Computed values

We ran HSE06 + transition-state theory with r2SCAN prefactors on H_i in amorphous InGaZnO4 with a low mass density of 4.75 g/cm³ (168-atom sample no. 2) (remark: a learned potential made the glass; the activation energy is too high, to judge by measurements) and found that its log10 of the defect diffusion coefficient in cm²/s at 100 °C, with the Fermi level at the CBM and trapping at charge -1 is -23.8, its log10 of the defect diffusion coefficient in cm²/s at 200 °C, with the Fermi level at the CBM and trapping at charge -1 is -19.0, its log10 of the defect diffusion coefficient in cm²/s at 300 °C, with the Fermi level at the CBM and trapping at charge -1 is -15.9 and its log10 of the defect diffusion coefficient in cm²/s at 400 °C, with the Fermi level at the CBM and trapping at charge -1 is -13.8.